When the (110) surface plane of InAg₂BS₄ (I4̄, no. 82) (terminated by S over AgIn, from the bulk band edges) is calculated with r2SCAN, the electron affinity is 4.32 eV.
When the (100) surface plane of B-type Y₂O₃ (terminated by half a layer of O over YO, from the bulk band edges) is calculated with HSE06, the electron affinity is 1.60 eV. Experimentally, Y2O3 (Ia-3) has an electron affinity of 1.84 eV.
When the (010) surface of CdP2 (Pna21) (ending in P over Cd, from the bulk band edges) is calculated with HSE06, the electron affinity is 3.30 eV.
We ran HSE06 on the (100) surface plane of V₄SnO₁₂ (C2, no. 5) (terminated by 2 O (out of 3 O) over O, O, V, V, O (out of 3 O) and O, from the bulk band edges) and found that its electron affinity is 6.24 eV.